Simulation summary

* orthorhombic nickel monosilicide (NiSi) (Pnma), solute Na atoms, rich conditions defined by equilibrium with the elemental solids or by vacancy formation energies falling to zero, other intermetallic or compound phases disregarded: RPBE on r2SCAN geometries (remark: the same calculation in r2SCAN missed its lab check) activation energy for Si-vacancy-mediated diffusion at equilibrium under Ni-rich conditions, referenced to the most stable site 1.89 eV, Si-rich equilibrium activation enthalpy of diffusion via V_Si, with its most stable site as the zero of energy 2.82 eV
* orthorhombic titanium disilicide (TiSi2) (Fddd), solute Sn atoms, rich conditions defined by equilibrium with the elemental solids or by vacancy formation energies falling to zero, other intermetallic or compound phases disregarded: RPBE on r2SCAN geometries (remark: the same calculation in r2SCAN missed its lab check) activation energy for Si-vacancy-mediated diffusion at equilibrium under Ti-rich conditions, referenced to the most stable site 2.03 eV, Si-rich equilibrium activation enthalpy of diffusion via V_Si, with its most stable site as the zero of energy 2.80 eV
* hexagonal tantalum disilicide (TaSi2) (P6222), solute Ge atoms, rich conditions defined by equilibrium with the elemental solids or by vacancy formation energies falling to zero, other intermetallic or compound phases disregarded: optB86b-vdW on r2SCAN geometries (remark: the same calculation in r2SCAN missed its lab check) activation energy for Si-vacancy-mediated diffusion at equilibrium under Ta-rich conditions, referenced to the most stable site 1.96 eV, Si-rich equilibrium activation enthalpy of diffusion via V_Si, with its most stable site as the zero of energy 2.64 eV